CaGe/α-Ga₂O₃ (0001) metal-semiconductor junction | DFT-r2SCAN | γ_int -4.35 J/m2
Pnma platinum silicide (101) contact on Pnma tin sesquisulfide (101) | r2SCAN+rVV10 with HSE06 band edges (remark: this method failed a lab check: a barrier's change between two metals on one substrate) | n-type barrier height 0.62 eV | p-type barrier height 0.60 eV